Within rev-vdW-DF2, Co(iPr-dad)2 adsorbed on Co/Si-terminated CoSi(100) precovered with 14.1 Si per nm² (1.56 nm² cell, iPr-dad: 1,4-diisopropyl-1,4-diazabutadiene) (remark: the surface itself rearranges) is found to have a shortest bond from adsorbate C to surface Si of 2.03 Å, a longest C-C bond length within the adsorbate of 1.53 Å, a longest Co-N bond length within the adsorbate of 1.89 Å and a longest C-N bond length within the adsorbate of 1.48 Å.